La2LuScO6 (P-6m2) was studied in PBEsol, where its low-frequency dielectric constant equals 18.0.
Within PBEsol, Ta5Al (Cmmm) (remark: without LO-TO splitting) is found to have a highest-frequency Γ mode without LO–TO splitting of 297 cm^-1.
Within PBEsol, Mg$_6$SSe$_5$ (C2/m) is found to have a K$_0$ of 67 GPa.
Within r2SCAN, V$_2$Ta$_2$C$_3$ (R3m) (lattice parameters set to Ta$_2$Nb$_2$C$_3$ values) (remark: doubtful) is found to have an intrinsic resistivity at 300 K of 195.3 micro-ohm cm.